DFT results

1. YbPt (space group Pm-3m), +2.4% biaxial strain in the (111) plane: r2SCAN+rVV10 D(E) averaged from about 0.2 eV below to about 0.2 eV above EF 0.234 states/eV per atom, average Fermi velocity 3.124 10⁵ m/s, E_strain 11.98 meV atom⁻¹, mean biaxial stress (tension positive) 3.956 GPa
2. HfZrS3 (space group C2/m), +2.4% uniaxial strain along [100]: DFT (PBEsol) D(E) averaged from about 0.2 eV below to about 0.2 eV above EF 0.444 states/eV per atom, E_strain 4.240 meV atom⁻¹, uniaxial stress (tension positive) 2.848 GPa
3. GeSiC (space group Ima2): r2SCAN+D3(BJ) D(E) averaged from about 0.2 eV below to about 0.2 eV above EF 0.360 states/eV per atom
4. V2MoSe4Te2 (space group P-6m2): r2SCAN+rVV10 D(E) averaged from about 0.2 eV below to about 0.2 eV above EF 0.253 states/eV per atom, spin polarization near EF 28.98 %, largest local magnetic moment (spin contribution) 1.198 μB
5. ZrPd7Pt (space group Imm2), at the lattice parameters of WPd7Pt: DFT (PBEsol) D(E) averaged from about 0.2 eV below to about 0.2 eV above EF 0.889 states/eV per atom
6. Ba2SrInO (space group P4/mmm): LAK D(E) averaged from about 0.2 eV below to about 0.2 eV above EF 0.688 states/eV per atom
7. Ca2La2Pd2CuAg (space group Cm), at 1 GPa: MS-B86bl D(E) averaged from about 0.2 eV below to about 0.2 eV above EF 0.666 states/eV per atom
8. Ni3AgCu2Sb2 (space group R3m): r2SCAN+rVV10 D(E) averaged from about 0.2 eV below to about 0.2 eV above EF 0.506 states/eV per atom
9. MoRuCo (space group Amm2): MGGAC D(E) averaged from about 0.2 eV below to about 0.2 eV above EF 0.903 states/eV per atom
10. hcp zinc: r2SCAN+SOC D(E) averaged from about 0.2 eV below to about 0.2 eV above EF 0.172 states/eV per atom
11. Co2Pt2PdMn2Ni (space group C2/m): N12 D(E) averaged from about 0.2 eV below to about 0.2 eV above EF 1.181 states/eV per atom, spin polarization near EF -40.88 %, largest local magnetic moment (spin contribution) 3.392 μB
12. NbV4Rh (space group F-43m), uniaxial [001] strain of +1.5%: r2SCAN meta-GGA D(E) averaged from about 0.2 eV below to about 0.2 eV above EF 1.223 states/eV per atom, E_strain 1.698 meV atom⁻¹, uniaxial stress (tension positive) 2.516 GPa